Computed values

| crystal | case | method | remark | binding energy of the occupied level numbered 14 from the HOMO, degenerate sets counted once [eV] | binding energy of the occupied level numbered 15 from the HOMO, degenerate sets counted once [eV] | binding energy of the occupied level numbered 16 from the HOMO, degenerate sets counted once [eV] | binding energy of the occupied level numbered 17 from the HOMO, degenerate sets counted once [eV] | binding energy of the occupied level numbered 18 from the HOMO, degenerate sets counted once [eV] | binding energy of the occupied level numbered 19 from the HOMO, degenerate sets counted once [eV] |
|---|---|---|---|---|---|---|---|---|---|
| gaseous InMe2(OPh) | name: dimethyl(phenoxo)indium | G0W0@ωB97X-D3(BJ)//ωB97X-D3(BJ) | not checked against measurements | 18.7 | 19.3 | 21.9 | 22.0 | 22.5 | 23.1 |
| gaseous Zn(OSiMe3)2 | name: bis(trimethylsiloxo)zinc | G0W0@ωB97X-D3(BJ)//ωB97X-D3(BJ) | not checked against measurements | 15.8 | 17.8 | 18.2 | 22.0 | 22.9 | 29.1 |
| gaseous Te(NH2)(NHtBu) | name: amido(tert-butylamido)tellurium | G0W0@ωB97X-D3(BJ)//ωB97X-D3(BJ) | not checked against measurements | 18.2 | 19.5 | 22.4 | 24.3 | 26.4 | 27.5 |
| gaseous InCl(NMe2)2 | name: chlorobis(dimethylamido)indium | G0W0@ωB97X-D3(BJ)//ωB97X-D3(BJ) | not checked against measurements | 19.9 | 22.8 | 23.6 | 24.7 | 25.1 | 27.5 |